{"compound": "surface V_Al on RhAl(110) (CsCl prototype, Al/Rh termination)", "system": "bulk-truncated surface", "method": "RPBE", "remark": "not checked against measurements", "E_f,eff (300 °C, stoichiometric bulk reference) [eV]": 1.59}
{"compound": "aqueous-phase [In(C7H6N2)(OH)(H2O)4]2+", "system": "octahedral, singlet, ligand bound by 1 ring N, protonated at ring N; ligand, in any protonation state: benzimidazole", "method": "B3LYP-D4/C-PCM with no outer waters", "highest ν_harm [cm^-1]": 3812}
{"compound": "α-cristobalite SiO2(101) with 4.9 single silanols per nm²", "system": "reaction O-AlEt2* → O-Al(CH2CH2)* + C2H6 (hydrogen transfer between ligands; following O-H* + AlEt3 → O-AlEt2* + C2H6; the grafted Al is bonded to one O and one OH of the surface), 1.63 nm² cell", "method": "transition-state theory on HSE06-D3(BJ)//r²SCAN+rVV10", "remark": "not checked against measurements; a lower path may exist", "log k (base 10, s⁻¹), 100 °C": -26.5, "log k (base 10, s⁻¹), 200 °C": -18.1, "log k (base 10, s⁻¹), 300 °C": -12.7, "log k (base 10, s⁻¹), 400 °C": -8.8}
{"compound": "Cu", "space_group": "Fm-3m", "system": "ledge along [001] on the (110)-oriented surface, mean for Cu atoms coordinated by 7 atoms within 3.03 Å, non-reconstructed (650) vicinal with single-height steps separating terraces of width 13.9 Å", "method": "PBEsol", "z − z_bulk (z along the outward normal of the vicinal surface) [Å]": -0.08, "average relative bond-length change Δd/d_bulk [%]": -1.8, "centroid of the occupied d-projected DOS with respect to EF [eV]": -2.37}
{"compound": "fivefold site on the (01-12) surface of GaF3", "system": "reaction Ga(CH3)3* → Ga vacancy + Ga(CH3)3(g) at a top Ga atom (originally bonded to 5 F), in-plane supercell area: 2.01 nm2", "method": "HSE06-D3(BJ)//r²SCAN+rVV10", "remark": "not checked against measurements; a state may be metastable", "desorption energy (E_des) of the etch product [eV]": 1.84}
{"compound": "BN", "space_group": "F-43m", "system": "iron replacing boron at the intrinsic stacking fault on the (111) plane, in the q = 0 charge state", "method": "r2SCAN", "Bader charge on Fe at the site closest to the fault plane [e]": 1.27, "shortest interatomic distance from Fe at the site adjacent to the fault plane (closest site) [Å]": 1.779, "net atomic charge of Fe from Bader analysis, far from the fault [e]": 1.50, "distance between Fe and its closest neighboring atom, far from the fault [Å]": 1.808, "relaxation volume far from the fault [Å3]": 10.2}
{"compound": "low-density a-InGaZnO4 model with ρ = 5.24 g·cm⁻³", "system": "In atom (bonded to 5 O; 2.89 Å from the defect) at an O vacancy holding two H (charge +2; as one H on metal and a hydroxyl; the missing O was bonded to 2 Ga and 1 Zn; nearest metals Ga at 1.9 Å, Ga at 1.9 Å, Zn at 2.6 Å, In at 3.6 Å and Ga at 3.8 Å)", "method": "HSE06 on r²SCAN geometries", "remark": "such values missed their lab check, which had only other elements; a learned potential made the glass; the sign means little, as η is near 1", "indium-115 quadrupolar coupling C_Q [MHz]": 303}
{"compound": "OSG (SiCOH) with one methyl group per three Si atoms (modeled as Si30C10O55H30)", "system": "reaction Si-CH3 + HCl → Si-Cl + CH4 of one molecule with one Si-CH3 bond, for one 1.84 Å Si–C bond selected for low transition-state energy, attacked Si coordinated by 3 O and 1 C, leaving C by 3 H and 1 Si, at 111°, 111° and 111° to the breaking bond", "method": "r²SCAN+rVV10", "remark": "not checked against measurements; the glass is a bond-switching model", "reactant complex energy with respect to the isolated molecule and the empty glass [eV]": -0.46}